Simulation summary

Formula & Symmetry & Functional & Remark & Magnetic moment per atom [Bohr magnetons per atom] \\
\hline
Co4NaS5 & R-3m, #166 & r2SCAN & - & 0.00 \\
PaCo2Si2 & P4/nmm & r2SCAN & - & 0.00 \\
Pb3Ga10GeO20 & C2/m & r2SCAN & - & 0.00 \\
CoTiGe & F-43m, #216 & r2SCAN & the magnetic order is undecided & 0.33 \\
Al2CrV2O11 & P1 & r2SCAN & - & 0.00 \\
LiBO2 & C2 & r²SCANh & - & 0.00 \\
Gd2Ti2O7 & Fd-3m & HSE06 & - & 0.00 \\
LaPdBi & F-43m & HSE06 & - & 0.00 \\